- IrIn2 in I4/mcm, (101) surface, 10.7 Å film: DFT (PBEsol) N(E) within ~0.2 eV of EF 0.424 states/eV per atom